Simulation summary

lapieite (NiCuSbS3); HSE06; calculated direct band gap: 1.42 eV
Tl3AsS3 in No. 160; G0W0 with spin-orbit coupling; calculated bandgap: 1.76 eV
MgPdTe in F-43m; r2SCAN+rVV10; cell volume per atom: 21.2 Å^3/atom
BaW2O6 in C2/m, temperature: 300; Boltzmann equation in the hybrid HSE06; mean phonon thermal conductivity at 300 K from Boltzmann transport with the HSE06 hybrid functional: 5.32 W/m·K; LTC in the most thermally resistive direction at 300 K from the phonon Boltzmann equation at the HSE06 level: 2.89 W/m·K; HSE06 Boltzmann-transport lattice thermal conductivity anisotropy (highest/lowest direction) at 300 K: 2.36; average phonon linewidth-to-frequency ratio at 300 K from the Boltzmann transport equation with HSE06: 1.65 %; HSE06 BTE fraction of phonon thermal conductivity arising from intermode tunneling at 300 K: 3.08 %
Nd-Pd-Bi compound NdPdBi2 in No. 129; r2SCAN+rVV10; modulus of rigidity (G): 26 GPa; Young's modulus: 70 GPa
ZrFeSbO6 in No. 14; r²SCAN; magnetic moment: 0.00 Bohr magnetons per atom
SrPb3 in Pm-3m; r²SCAN; magnetic moment: 0.00 Bohr magnetons per atom
iron silicide (Fe3Si) in No. 121, (101) slab; r²SCAN; surface energy per unit area: 2.11 J/m²
yttrium copper sulfide (YCuS2) in No. 62; AMSET without the carriers' screening of phonons (r2SCAN's bands fitted to HSE06's, with spin-orbit coupling); Fröhlich scattering fraction for electrons in the impurity-free crystal at 600 K: 98 %; AMSET peak σS² along the most favourable axis divided by σS² along the least favourable axis at equal n-type doping and 600 K: 64.4; AMSET power factor at 600 K and optimal electron doping along the most favourable axis: 32.2 μW/(cm K²); electrical conductivity σ calculated with AMSET for 10¹⁹ cm⁻³ electron doping at 600 K: 10 S/cm; AMSET carrier mobility at an n-type doping level of 10¹⁹ cm⁻³ and T = 600 K: 6 cm2/V·s
TiSrTeO6 in No. 149, (2-1-12) slab; r²SCAN; surface energy per unit area: 0.91 J/m²
Mn2Na3SbO6 in No. 12; r2SCAN+U; modulus of rigidity (G): 59 GPa; Young's modulus: 148 GPa
CdSb2F8 in C2/m; HSE06; calculated bandgap: 5.42 eV
SnGa4As2Se in No. 121, (102) slab; r2SCAN+rVV10; VBM depth below vacuum: 5.05 eV
lanthanum lutetium selenide (La2LuSe3) in No. 164; r2SCAN, intrinsic part, bands filled at 300 K; r²SCAN intrinsic SHC for a spin current polarized along its flow direction: 26 ħ/e S/cm; σ_SH (r2SCAN): -43 ħ/e S/cm
ThOs4B4 in P42/n; HSE06; calculated bandgap: 0.00 eV
vanadium boride (V2B3) in No. 63; r²SCAN; line resistivity at 8 nm linewidth and 300 K (square cross-section, r2SCAN with any spin-orbit coupling correction): 20.4 μΩ-cm; electron Drude lifetime τ_D at T = 300 K from r2SCAN, with spin–orbit correction if any: 17.8 fs; electrical resistivity due to phonon scattering at 77 K in the Ziman approximation, using r2SCAN with any correction for spin-orbit interaction: 0.48 μΩ-cm; Drude plasma energy at the r2SCAN level, with any correction for the spin-orbit interaction: 4.60 eV; temperature coefficient of the phonon-limited resistivity at 300 K (r2SCAN, with any spin-orbit correction): 0.489 % per K; resistivity along the most resistive direction divided by that along the least resistive (r²SCAN, any spin-orbit correction included): 1.57
Heusler AlMnRh2; r²SCAN; mass per unit volume: 8.79 g/cm^3; ΔE vs. competing phases: -13 meV/atom; cohesive energy: 5.27 eV/atom; electronic DOS g(E_F): 0.47 per eV per atom
CuGe12Si16P3 in No. 1; r²SCAN; calculated bandgap: 0.25 eV
praseodymium ruthenium boride (PrRu3B2) in No. 191; PBEsol; electrical resistivity at 300 K: 30.2 μΩ-cm
Hf3GeN2 in No. 194; r²SCAN; cell volume per atom: 13.9 Å^3/atom
BaMo2O14P3 in No. 9; r2SCAN+U; mass per unit volume: 3.94 g/cm^3; ΔE vs. competing phases: -1 meV/atom
Cd2Mg2Te3Se in No. 5; r2SCAN+rVV10; magnetic moment: 0.00 Bohr magnetons per atom
ZrSeS in No. 11, wavelength: 780, thickness: 2000, diameter: 20, bias: 3, gap: HSE06, bands: semilocal; HSE06, with r2SCAN's spin-orbit correction; calculated bandgap of the photodiode absorber: 1.20 eV
yttrium scandium oxide (YSc3O6) in No. 11; r²SCAN; calculated bandgap: 3.19 eV